Simulation summary

At the DFT (r2SCAN) level, the 18 O atoms (those within 4 Å of the defect) at an O vacancy with one H 3.0 Å away (charge -1; as H on metal; the missing O was bonded to 3 Ga; the metals nearest to the vacant site are Ga at 1.0 Å, Ga at 1.8 Å, Ga at 2.5 Å, Ga at 3.0 Å and Ga at 3.2 Å) in Ga<sub>2</sub>O<sub>3</sub> (amorphous) (remark: not checked against measurements; a learned potential made the glass; metals trap two of the electrons; includes a lasting rearrangement of the glass; without the cell's charged background, about 0.2 eV higher per unit of positive charge) shows an initial-state ⟨E<sub>B</sub>(defect) − E<sub>B</sub>(no defect)⟩ for the O 1s level of the same atoms of -0.19 eV.
At the PBE0-D3(BJ)//ωB97X-D3(BJ) level, the gas-phase dissociative electron attachment e⁻ + Mg(OH)(hfac) → Mg(hfac) + OH⁻ (hfac: hexafluoroacetylacetonato) (remark: not checked against measurements) shows a thermodynamic energy threshold E<sub>thr</sub> at 0 K of 3.00 eV.
According to r2SCAN on r2SCAN+rVV10 geometries, a surface F atom (bonded to Sn of the adsorbate; 0.4 Å above the adsorbate-free surface's top heavy atom) beside reacted Sn(NMe2)4 (split into C6H18FN3Sn (with F from the slab, with no bond to the surface) and C2H6N (on Si)) on F/Si(100)-(2×1) (1 ML, one F per dimer atom) (at a coverage of 0.85/nm²) (remark: other products may be lower) has a ground-state QTAIM charge of F of -0.76 e and a q<sub>Bader</sub>(F) with the core hole (hole charge included) of -0.04 e.
At the binary-encounter-Bethe (BEB) theory on G0W0 levels//ωB97X-D3(BJ) level, gaseous AlFI2 (name: fluorodiiodoaluminium) (remark: not checked against measurements) shows an electron-impact total ionization cross section (TICS) at 100 eV of 12.9 Å², an electron-impact total ionization cross section (TICS) at 200 eV of 9.64 Å², an electron-impact total ionization cross section (TICS) at 500 eV of 5.45 Å² and an electron-impact total ionization cross section (TICS) at 1000 eV of 3.25 Å².
At the RPBE level, grain boundary diffusion of S along the Σ3(111)[1-10] symmetric tilt boundary of fcc Rh (remark: the same calculation in r2SCAN missed its lab check) shows an activation energy for migration of the S–vacancy pair on Rh sites along [1-10] of 1.07 eV, an activation energy for migration of the S–vacancy pair on Rh sites along [11-2] of 1.07 eV, a sulfur interstitial or interstitialcy migration barrier in the [1-10] direction of 1.35 eV and a sulfur interstitial or interstitialcy migration barrier in the [11-2] direction of 1.35 eV.
At the PBEsol on HSE06 geometries level, Ga on Hf's site next to a vacancy of O in HfZrO4 (Pc) (polar orthorhombic phase, Hf and Zr in alternate (001) planes, charge 0, spin 1/2, on the O site with 2 Hf and 1 Zr at a mean 2.11 Å, about C1 symmetry, nucleus: Hf with 6 O at 2.00 to 2.23 Å, 3.97 Å from the atom with the most spin) (remark: this charge is never the stable one) shows a spin density integrated over the atom's Voronoi cell of 0.053 electrons.
At the ωB97M-V/SMD//B3LYP-D4 level, the GeH<sub>2</sub>(SiH<sub>3</sub>)-SiH<sub>3</sub> cluster model of SiGe at the intermediate of its aqueous Ge-Si bond cleavage by HF with H<sub>3</sub>O⁺ (3 further explicit waters, etchant at 1 mol/L, its parts already together, dissociative path; at this point: with the bond broken and nothing in its place) shows a Ge-Si WBO (bond to leaving group) of 0.18, an intrinsic atomic orbital partial charge on the central germanium atom of 0.51 e and an IAO atomic charge on the departing Si atom of 0.78 e.
At the RPBE//r2SCAN+rVV10 level, F adsorbed on clean Au(111), coverage 27.5 nm⁻² (0.87 nm² supercell) (remark: a rebuilt layer, which a real surface needn't reach; r2SCAN+rVV10 missed its lab check on level shifts) shows a Φ of 7.26 eV and a work function change relative to the unmodified surface of 2.26 eV.